Compound; Symmetry; System; Functional; Remark; Defect formation enthalpy ΔH_f [eV]
Al1 C4 Ta1 Ti6; No. 187; neutral titanium-site vacancy (V(Ti)) (site 2 of 3), 48-atom cell, chemical potentials of the pure elements; DFT-PBEsol; -; 5.4
Co1 Ni2 Pt1; No. 119; neutral nickel antisite on the platinum site (Ni(Pt)), 32-atom cell, chemical potentials of the pure elements; DFT-PBEsol; -; 0.4
Pd1 Te4 Zr1; No. 164; neutral palladium-site vacancy (V(Pd)), 24-atom cell, chemical potentials of the pure elements; PET-MAD-S 1.6 (machine-learned potential); doubtful: it includes the strain energy of another functional's geometry; 2.0
Cd3 Hg1 Se2 Te2; No. 6; neutral selenium-site vacancy (V(Se)) (next to 3 Cd and 1 Hg), 32-atom cell, chemical potentials of the pure elements; hybrid DFT (HSE06); doubtful: it includes the strain energy of another functional's geometry; 2.2
Cu3 La2 Mg1 Zn4; No. 115; neutral copper antisite on the zinc site (Cu(Zn)) (site 1 of 3), 40-atom cell, chemical potentials of the pure elements; BEEF-vdW; doubtful: it includes the strain energy of another functional's geometry; 0.2
Cs3OsO4; I4/mmm; neutral O vacancy, 32-atom cell, from the pure elements; DFT (r2SCAN); doubtful: the cells may differ in a second way, such as a distortion that only some of them made, so their differences needn't come from the stated change; 2.0
W2Ir5Pt; Amm2; neutral Pt vacancy, 32-atom cell, from the pure elements; DFT (r2SCAN); -; 1.9
Al4 Mg1 O7; No. 15; neutral aluminum-site vacancy (V(Al)) (site 1 of 2), 48-atom cell, chemical potentials of the pure elements; DFT-PBEsol; -; 12.4